Simulation summary

According to r2SCAN, Ru2Nb2C3 (C2/m, No. 12) (-1% (010) biaxial strain) has an electronic DOS in a window of about ±0.2 eV centered on the Fermi energy of 0.338 states/eV per atom, an energy difference ΔE with respect to the unstrained lattice of 2.991 meV/atom and a mean biaxial stress (tension positive) of -4.015 GPa.
According to N12-SX, Ca2Ir4InSi3 (P-4m2, No. 115) has an electronic DOS in a window of about ±0.2 eV centered on the Fermi energy of 0.274 states/eV per atom.
At the HSE06 level, Ta2Mo5Co (Pmmm, No. 47) (at the lattice parameters of W2Mo5Co) shows an electronic DOS in a window of about ±0.2 eV centered on the Fermi energy of 0.388 states/eV per atom, a spin polarization around the Fermi energy of 0.43 % and a max. atomic spin moment ms of 1.878 μB.
According to PBEsol, IrRh2Co2Pt3 (Fmmm, No. 69) has an electronic DOS in a window of about ±0.2 eV centered on the Fermi energy of 1.211 states/eV per atom, a spin polarization around the Fermi energy of -25.23 % and a max. atomic spin moment ms of 1.789 μB.
According to mBEEF, Pd2Si (P-62m) (-1% biaxial strain in the (10-10) plane) has an electronic DOS in a window of about ±0.2 eV centered on the Fermi energy of 0.197 states/eV per atom.
At the r2SCAN level, Ag4CuIn5 (P3m1) shows an electronic DOS in a window of about ±0.2 eV centered on the Fermi energy of 0.331 states/eV per atom.
At the PBEsol level, Co2Pd2Cu3 (Imm2, No. 44) shows an electronic DOS in a window of about ±0.2 eV centered on the Fermi energy of 1.038 states/eV per atom, a spin polarization around the Fermi energy of -70.21 % and a max. atomic spin moment ms of 1.833 μB.
At the HSE06 level, AgInSn (C2/m) shows an electronic DOS in a window of about ±0.2 eV centered on the Fermi energy of 0.417 states/eV per atom.